Simulation summary

## Ba6O3NF2 [C2/m]
DFT-r2SCAN results
imaginary dielectric function ε2 (interband only) at 3 eV: 1.1
imaginary dielectric function ε2 (interband only) at 5 eV: 1.8

## Na2SrVO(PO4)2 [Pnma]
r2SCAN+U results
Bader partial charge averaged over Na sites: 0.89 e
Bader partial charge averaged over Sr sites: 1.68 e
Bader partial charge averaged over V sites: 2.20 e
Bader partial charge averaged over P sites: 3.87 e
Bader partial charge averaged over O sites: -1.49 e

## KAs4O6At [P6/mmm]
r2SCAN+rVV10 results
principal EFG component Vzz at the At site: 12.4 ×10²¹ V/m²
asymmetry parameter η of the At EFG tensor: 0.00

## Sc5O [C2/c]
DFT-r2SCAN results
number of interstitial electrons per formula unit: 0.44

## BaRhPdSb2 [P4/nmm]
DFT-r2SCAN results
imaginary dielectric function ε2 (interband only) at 3 eV: 7.0
imaginary dielectric function ε2 (interband only) at 5 eV: 8.0

## EuTa2O6 [Pnma]
DFT-r2SCAN results
5d orbital population per Eu atom (occupied states): 0.8
mean energy of the filled europium 5d states measured from the valence band edge: -6.36 eV
4f orbital population per Eu atom (occupied states): 6.8
mean energy of the filled europium 4f states measured from the valence band edge: -0.17 eV
5d orbital population per Ta atom (occupied states): 2.3
mean energy of the filled tantalum 5d states measured from the valence band edge: -7.27 eV

## BaSr4Ca [P4/mmm]
DFT-r2SCAN results
5p orbital population per Ba atom (occupied states): 6.0
occupied Ba 5p band center relative to the Fermi level: -14.61 eV

## R-Nb2O5
DFT-r2SCAN results
bulk modulus B0: 159 GPa

## CsTlInH [Imm2]
DFT-HSE06 results
bandgap calculated with spin–orbit coupling (SOC): 0.00 eV

## Ni4Rh [I4/mmm]
DFT-r2SCAN results
unscreened Drude plasma energy: 6.91 eV
smallest principal Drude plasma energy ħω_p: 6.30 eV
Q_LSP (−ε′/ε″) at 633 nm: 0.73
solar absorptance αs (opaque): 25 %
visible light transmission (VLT) through a 10 nm film: 17 %
hyperbolic window width: 0.00 eV

## Sr2CuReN4 [P21/m]
DFT-r2SCAN results
volume per atom: 15.3 Å³ per atom

## LaMg2Cu2 [I4/mmm]
DFT-r2SCAN results
shortest Cu–Cu distance: 2.48 angstrom
minimum Mg–Cu interatomic distance: 2.76 angstrom
minimum La–Cu interatomic distance: 3.18 angstrom